MS1 run on orthorhombic barium disilicide (Pnma), Ag at the Si position (site 2 of 3), 1/16 substitution finished: theoretical maximum gap around the Fermi energy = 0.250 eV, theoretical occupied-unoccupied gap = 0.000 eV; vs observed: undoped BaSi2 (orthorhombic, BaSi2 type, Pnma): band gap = 1.3 eV (300 K, indirect; one of two listed values)